| Compound | Space group | System | Method | Remark | Result |
|---|---|---|---|---|---|
| Si–O bond cleavage in the low-k organosilicate cluster model Si(OSiH3)(CH3)2–OSiH3 by HF with H3PO4 in aqueous solution | - | 3 additional explicit water molecules, 1 M preassociated etchant, associative pathway | r²SCAN-D4/SMD//B3LYP-D4 | this method missed its lab check; the change with temperature is unreliable | base-10 logarithm of the per-bond Eyring rate in s⁻¹ at 80 °C and a pre-associated etchant concentration of 1 mol L⁻¹ -1.0; base-10 logarithm of the per-bond Eyring rate in s⁻¹ at 160 °C and a pre-associated etchant concentration of 1 mol L⁻¹ -0.4 |
| hydroxylated (-111) facet of m-ZrO2 bearing 2.3 terminal and 2.3 bridging OH groups plus 2.3 adsorbed H2O per nm² | - | C atom (in C2H5Zn; bonded to 2 H, C and Zn) of the adsorbed product of the step O-H* + ZnEt2 → O-ZnEt* + C2H6, adsorbed at a surface density of 0.75 × 10¹⁴ per cm² | HSE06 ΔSCF on r²SCAN+rVV10 geometries | its lab check passed, but had no case like this; the product may have lower forms | BE(C 1s) relative to E_vac of the surface prior to adsorption (single-line experimental calibration) 288.50 eV |
| HCl at Ni-terminated Ni2Si(100) (δ phase, b < a < c axis convention) precovered by 2.9 PF3 per nm² | - | slab area 1.05 × 10⁻¹⁴ cm² per cell | optB88-vdW//rev-vdW-DF2 | the same calculation in rev-vdW-DF2 missed its lab check on clean surfaces; an adsorbed state may be short-lived | change in adsorption energy relative to the clean surface (positive = weaker binding) -0.05 eV |
| ordered In0.25Al0.75As | #215 | Na dopant on an Al site (Na_Al), atomically ordered alloy, each species in equilibrium with its pure elemental phase | HSE06 | not converged with the cell's size; not checked against measurements | formation energy at the VBM for charge state -1 3.55 eV |
| low-density non-crystalline InGaZnO4 (mass density 5.53 g/cm³) | - | H atom (neighbours Zn at 1.64 Å (which has 2 O), In at 2.01 Å (4 O); nearest O at 2.74 and 2.80 Å) at an O vacancy holding one H (charge 0; as H on metal; the missing O was bonded to 1 In and 2 Zn; nearest metals Zn at 1.5 Å, Zn at 2.2 Å, In at 2.3 Å, Ga at 3.0 Å and Zn at 3.4 Å) | LAK on r²SCAN geometries | a learned potential made the glass; it may ionize in a larger cell; this form is never the stable one in HSE06 | l = 0 component of the spin population in the atom's PAW augmentation sphere 0.032 electrons |
| GeS2 (amorphous) | - | reaction S-S + NH3 → S-NH2 + H-S of one molecule with one S-S bond, at a representative 2.02 Å bond whose attacked S binds 1 S and 1 Ge and whose leaving S binds 1 S and 1 Ge at 105° to the bond | rev-vdW-DF2 on r²SCAN+rVV10 geometries | barely checked against measurements; a learned potential made the glass; probably about 0.2 eV too low, to judge by coupled cluster on molecules; the highest of 2 saddles | saddle-point energy (isolated molecule + pristine glass taken as zero) 1.99 eV; energy barrier relative to the most stable pre-reaction complex at the bond 2.36 eV |
| clean Ru(0001) | - | band of the symmetric C-H stretch of CH2 bonded to C and Zn (one mode per cell) at the reacting site after the step ZnEt2 → ZnEt* + Et*, computational cell 1.0 nm² in area | PBEsol | the product may have lower forms | average length of the stretching bonds 1.105 Å |
| CH3CHOH adsorbed on Rh(111) precovered with 3.0 CH2CHCH2 per nm² | - | 1.01 nm² cell | rev-vdW-DF2 | - | nearest-neighbour C_ads–Rh_surf distance 2.11 Å; maximum C-H bond length within the adsorbate 1.12 Å; d(C–C) in the adsorbate 1.51 Å; intra-adsorbate C–O bond length 1.41 Å; intra-adsorbate O–H bond length 0.99 Å |
| metathesis reaction PtH(CH3)(CO)2 + BH3 → PtH2(CO)2 + BH2CH3 in the gas phase | - | - | PW6B95-D3(BJ)//ωB97X-D3(BJ) | not checked against measurements | enthalpy change of the reaction at 298 K -65.1 kJ/mol |
| 6-atom Sn nucleus on a Pt(111) substrate | - | most stable cluster geometry obtained, surface reaction not included | PBEsol | the same calculation in r2SCAN+rVV10 missed its lab check; a larger cell may hold a lower, longer shape; the program warned about an electronic state | average energy per atom needed to remove all atoms of the cluster from the surface to vacuum as free atoms 5.03 eV |
| gas-phase CpH elimination InCp + HCl → InCl + HCp | - | - | ωB97X-D3(BJ) | - | newly formed H–C bond distance in product 2 1.11 Å; H–C Mayer bond order in the second product (new bond) 0.92 |
| amorphous In-Ga-Zn oxide (In:Ga:Zn = 2:1:2) | - | Zn atom (bonded to 4 O; 3.02 Å from the defect) at interstitial H (charge -1; as a hydroxyl; nearest metals Zn at 2.4 Å, In at 2.5 Å, Zn at 2.6 Å, Zn at 3.0 Å and In at 3.0 Å) | LAK on r²SCAN geometries | such values missed their lab check; a learned potential made the glass; it may ionize in a larger cell; metals trap two of the electrons, and in HSE06 such forms are almost never as stable as charge +1; includes a lasting rearrangement of the glass; the sign means little, as η is near 1 | C_Q(⁶⁷Zn) 17.6 MHz |